DFT results

B2GP-PLYP-D3(BJ)//ωB97X-D3(BJ) predicts that the gas-phase ion-pair formation e⁻ + InMe2(acac) → InMe(acac)⁺ + CH3⁻ + e⁻ (acac: acetylacetonato) (remark: not checked against measurements) has a reaction threshold energy from thermochemistry at 0 K of 8.55 eV.
hybrid DFT (HSE06) gives O-site vacancy in amorphous quaternary In–Ga–Zn–O, In:Ga:Zn = 2:1:3 (mean over 4 sites with 1 In + 1 Ga + 2 Zn around the O site) (remark: a learned potential made the glass; not checked against measurements) a minimum single-hop barrier for vacancy migration, q = +2 of 0.59 eV.
r2SCAN-D4//ωB97X-D3(BJ) gives the gas-phase dissociative ionization e⁻ + SnMe(NH2) → SnMe + NH2⁺ + 2 e⁻ (remark: not checked against measurements) a reaction threshold energy from thermochemistry at 0 K of 14.20 eV.
RPBE//rev-vdW-DF2 gives the reaction NH3* + Br* → NH2* + HBr* on the Mo(321) surface (remark: not checked against measurements) a ΔE_rxn (species adsorbed separately) of 1.54 eV.
PBE0-D3(BJ) on r2SCAN+rVV10 geometries predicts that the reaction Al-N + NH3 → Al-NH2 + H-N of one molecule with one Al-N bond in amorphous AlN (at the bond with the lowest transition state found) (remark: barely checked against measurements; a learned potential made the glass; probably about 0.2 eV too low, to judge by coupled cluster on molecules; the search is unsure in glasses with a metal; the molecule may have easier ways to react; the attacked bond doesn't fully break; includes the molecule's move from another atom, where it may react more easily) has a transition-state energy above the molecule's lowest state beside the bond of 0.14 eV.
r2SCAN+rVV10 gives the short-circuited NiSi2(111)/wz-AlN(0001)/NiSi2(111) heterostructure with each electrode terminated by its Si plane (8 cation planes thick, fluorite-type NiSi2 strained to fit the film, abrupt single-domain model, at the interface that the polarization points away from) (remark: not checked against measurements; the electrode is strained by up to 5.8%; an electrode reconstructed) a number of contacts per unit area between film Al and electrode Si atoms of 9.0 per nm², a closest Al(film)···Si(electrode) contact of 2.71 Å and an average Al–Si contact length (Al in the film, Si in the electrode) of 2.74 Å.
RPBE//rev-vdW-DF2 predicts that the H-transfer step from adsorbed CH3C to the Ru(10-11) surface, CH3C* → CH2C* + H* (remark: not checked against measurements) has a ΔE_rxn (species adsorbed separately) of 0.21 eV.
r2SCAN-D4//ωB97X-D3(BJ) predicts that dissociative electron attachment to gas-phase CF3OCH3 yielding H⁻ and CF3OCH2 (parent molecule: methyl trifluoromethyl ether) (remark: not checked against measurements) has a reaction threshold energy from thermochemistry at 0 K of 3.37 eV.
r2SCAN on r2SCAN+rVV10 geometries predicts that an Al atom (bonded to 3 C, and to 2 Ni of the surface) of intact adsorbed AlMe3 on pristine (010) facet of Pnma NiSi (smallest lattice constant b) (coverage 0.89 per nm²) (remark: the thin slab distorts; the surface is metastable, as it has a lower form; at best metastable, as a reacted form is lower) has a Bader charge on Al in the ground state of 2.18 e, a Bader charge of Al with the core hole (hole charge included) of 1.67 e and a Bader electron gain ΔN of the adsorbate in response to core ionization (overestimates the transferred charge) of 1.13.
ωB97M-V/SMD//B3LYP-D4 gives the Si-N bond-breaking reaction in wet etching of silicon nitride by aqueous HF plus H3O⁺ (cluster model Si(NH2)3-NHSi(OH)3) (3 further explicit waters, etchant at 1 mol/L, its parts already together, associative path) (remark: this method missed its lab check) a reactant complex (RC) electronic energy relative to infinitely separated reactants of -112.9 kJ/mol, an electronic energy of TS1 (Si–F bond formation) relative to the isolated reactants of -100.4 kJ/mol, a first-intermediate (adduct) electronic energy relative to the free reactants of -213.3 kJ/mol, an electronic energy at the second saddle point (forming Si···O bond) with the separated reactants taken as zero of -159.6 kJ/mol, an INT2 (adduct) electronic energy relative to infinitely separated reactants of -177.1 kJ/mol and an electronic energy of TS3 (H transfer) relative to the separated reactants of -172.4 kJ/mol.
CCSD(T)//ωB97X-D3(BJ) gives the gas-phase dissociative electron attachment e⁻ + SnMe2Br2 → SnMeBr2⁻ + CH3 (remark: not checked against measurements) a reaction threshold energy from thermochemistry at 0 K of -0.34 eV.
CCSD(T)//ωB97X-D3(BJ) predicts that the gas-phase dissociative electron attachment e⁻ + dmp → CH2NMe2⁻ + C2H4 (parent molecule: 3-dimethylaminopropyl radical) (remark: not checked against measurements) has a reaction threshold energy from thermochemistry at 0 K of 0.82 eV.